Computed values

[ZrF5(H2O)]− in water (geometry: octahedral, multiplicity: 1) was studied in ωB97M-V/SMD//B3LYP-D4 with no outer waters, where its lowest Wiberg bond order from Zr to F equals 0.61, its highest Wiberg bond order from Zr to F equals 0.69 and its Wiberg bond order from Zr to water equals 0.29.